Simulation summary

Within an optimally tuned hybrid (PBE-based), CaO in Pm$\bar{3}$m, No. 221 is found to have a computed lowest direct band gap minus fundamental band gap from the optimally tuned hybrid of 0.35 eV, a tuned amount of Fock exchange in the short range of 26.9 % and a mean-square spread of the Wannier orbital chosen for optimal tuning of 1.25 Å².
chalcopyrite-type GeP$_2$Zn was studied in an optimally tuned hybrid (PBE-based, with a spin-orbit correction), where its computed lowest direct band gap minus fundamental band gap from the optimally tuned hybrid equals 0.16 eV.
Within an optimally tuned hybrid (PBE-based, with a spin-orbit correction), chalcopyrite GeMgP$_2$ is found to have a computed lowest direct band gap minus fundamental band gap from the optimally tuned hybrid of 0.00 eV.
chalcopyrite MgP$_2$Sn was studied in an optimally tuned hybrid (PBE-based, with a spin-orbit correction), where its computed lowest direct band gap minus fundamental band gap from the optimally tuned hybrid equals 0.00 eV.